First-principles data

## tetragonal ordered SrAgSi₀.₅Ge₀.₅ (P4mm, no. 99)
DFT (r2SCAN) results
remark: doubtful
Drude plasma energy ħω_p averaged over directions: 3.664 eV
ħω_p,ab: 4.328 eV
direction-averaged resistivity scaling figure of merit (ρ0λ): 18.21 10⁻¹⁶ Ω m²
ρλ figure of merit for basal-plane transport: 13.11 10⁻¹⁶ Ω m²
ρλ along the c-axis: 82.30 10⁻¹⁶ Ω m²

## cubic SrPd₄In (F4̄3m, no. 216)
DFT (PBEsol) results
Drude plasma energy ħω_p averaged over directions: 3.963 eV
direction-averaged resistivity scaling figure of merit (ρ0λ): 16.01 10⁻¹⁶ Ω m²
Poisson's ratio νH in the Hill approximation: 0.356
longitudinal sound speed in the polycrystalline material: 4.182 km/s
speed of sound (shear waves, polycrystal): 1.976 km/s
Debye temperature derived from elastic moduli: 251.2 K

## cubic LaRu (Pm3̄m, no. 221)
DFT (PBEsol) results
Drude plasma energy ħω_p averaged over directions: 5.926 eV
direction-averaged resistivity scaling figure of merit (ρ0λ): 8.919 10⁻¹⁶ Ω m²
Poisson's ratio νH in the Hill approximation: 0.406
longitudinal sound speed in the polycrystalline material: 3.794 km/s
speed of sound (shear waves, polycrystal): 1.511 km/s
Debye temperature derived from elastic moduli: 183.4 K

## hexagonal SrSi₂ (strontium disilicide) (P6₃mc, no. 186), on the lattice of BaSi2
DFT (PBEsol) results
remark: doubtful: two programs disagree under PBEsol
Drude plasma energy ħω_p averaged over directions: 2.081 eV
ħω_p,ab: 2.032 eV